[r2SCAN] CaCuBi in P6_3mc, (10-10) surface plane, 11.9 Å thick film: surface energy = 0.88 J/m2
[TPSS] RbAu2AsS4 in I222, (100) surface plane, 9.3 Å thick film (remark: doubtful: it includes the strain energy of another functional's geometry): surface energy = 0.19 J/m2
[PBEsol] FeCoPt4Ni4 in P4mm, (110) surface, 3.8 Å film: surface energy = 2.45 J/m2
[MACE-MPA-0 (machine-learned potential)] MgLaZn in P-62m, (10-10) surface plane, 6.4 Å thick film: surface energy = 0.89 J/m2
[MACE-MPA-0 (machine-learned potential)] Mg2Ir2Si in P4/mbm, (100) surface, 12.2 Å film: surface energy = 1.69 J/m2
[r2SCAN] SrZn2Ge2 in P4/nmm, (100) surface plane, 8.7 Å thick film: surface energy = 0.80 J/m2
[LDA] Rb2HgO2 in I4/mmm, (110) surface plane, 8.7 Å thick film (remark: doubtful: it includes the strain energy of another functional's geometry): surface energy = 0.26 J/m2
[PBEsol] BeZnTe2 in Cm, (010) surface plane, 8.2 Å thick film: surface energy = 0.39 J/m2
[PET-MAD-S 1.6 (machine-learned potential)] Hf2CSb in R-3m, (11-20) surface, 5.1 Å film: surface energy = 2.03 J/m2
[rVV10] Ta4SiSe8 in F-43m, (001) surface plane, 10.3 Å thick film (remark: doubtful: it includes the strain energy of another functional's geometry): surface energy = 0.47 J/m2
[PBEsol] Ta2AuAl in I4/mmm, (100) surface, 3.9 Å film: surface energy = 2.30 J/m2
[PET-OMat-S (machine-learned potential)] Y2CoAl in P4/mmm, (110) surface plane, 7.2 Å thick film: surface energy = 1.13 J/m2